Simulation summary

the francium neptunium bromide Fr2NpBr6 [Fm-3m, cubic] was studied in r2SCAN+rVV10, where its calculated bandgap energy equals 1.74 eV.